Calculated properties

transition-state theory on r²SCAN+rVV10 (no better than guessing on published processes) run on pair of bare W(110) and, as its reference, amorphous InGaZnO4 with 6.9 OH/nm², initial uptake of tetrakis(dimethylamido)hafnium after the inhibitor aniline (100 Pa; a layer with a one-molecule gap in each cell wherever it stays), precursor partial pressure 10 Pa (remark: this method missed its lab check on sticking probabilities; first steps on ideal surfaces, not a film's selectivity; one patch of a glass that a learned potential made; the slab has a lower form; this approach missed its lab check on selectivity; uptake on InGaZnO4 may be too low; uptake on W(110) may be too high) finished: log10 of the uptake rate ratio of W(110) to InGaZnO4 at 150 °C = 11.0, log10 of the uptake rate ratio of W(110) to InGaZnO4 at 250 °C = 10.8